DFT results

With PBE0-D3(BJ)//ωB97X-D3(BJ), we obtain for the product complex of the gas-phase protolysis Al(N(CH3)2)3 + HCOOH → Al(N(CH3)2)2(HCOO) + HN(CH3)2 (singlet) (remark: not checked against measurements) a relative enthalpy at 298 K (vs. separated reactants) of -207.1 kJ mol⁻¹.

Calculations on the reactant complex of the gas-phase reaction Al(CH3CH(CH3)O)(CH3)2 + cyclo[OSiH2OSiH2] → Al(OSiH2OSiH2CH3)(CH3CH(CH3)O)(CH3) (singlet; second reactant: a molecular model of a siloxane ring of two Si; surface modeled: silica) with r²SCAN-D4//ωB97X-D3(BJ) (remark: not checked against measurements) yield a relative enthalpy at 298 K (vs. separated reactants) of -78.4 kJ mol⁻¹.

With PW6B95-D3(BJ)//ωB97X-D3(BJ), we obtain for the product complex of the gas-phase reaction Si(CH3)2(N(CH3)2)2 + SiH(OSiH3)3 → SiH(CH3)2(N(CH3)2) + Si(OSiH3)3(N(CH3)2) (singlet; second reactant: a molecular model of a hydride; surface modeled: silica) (remark: not checked against measurements) a relative enthalpy at 298 K (vs. separated reactants) of -38.1 kJ mol⁻¹.

With PW6B95-D3(BJ)//ωB97X-D3(BJ), we obtain for the pre-reaction complex of the gas-phase silylation AlH(CH₃)₂ + SiH₂Cl₂ → Al(SiHCl₂)(CH₃)₂ + H₂ (singlet spin state) (remark: not checked against measurements) a relative enthalpy at 298 K (vs. separated reactants) of -34.3 kJ mol⁻¹.